{"compound": "gaseous BCl3(NH3)", "system": "name: amminetrichloroboron", "method": "G0W0@ωB97X-D3(BJ)//ωB97X-D3(BJ)", "remark": "not checked against measurements", "binding energy of occupied level 9, counted from the highest, with levels of like energy grouped [eV]": 24.5, "binding energy of occupied level 10, counted from the highest, with levels of like energy grouped [eV]": 25.7, "binding energy of occupied level 11, counted from the highest, with levels of like energy grouped [eV]": 31.3}
{"compound": "gaseous BH2(SiMe3)", "system": "name: (trimethylsilyl)borane", "method": "G0W0@ωB97X-D3(BJ)//ωB97X-D3(BJ)", "remark": "not checked against measurements", "binding energy of occupied level 9, counted from the highest, with levels of like energy grouped [eV]": 22.0, "binding energy of occupied level 10, counted from the highest, with levels of like energy grouped [eV]": 23.0}
{"compound": "gaseous Si2Me6", "system": "name: hexamethyldisilane", "method": "G0W0@ωB97X-D3(BJ)//ωB97X-D3(BJ)", "remark": "not checked against measurements", "binding energy of occupied level 9, counted from the highest, with levels of like energy grouped [eV]": 21.9, "binding energy of occupied level 10, counted from the highest, with levels of like energy grouped [eV]": 22.8}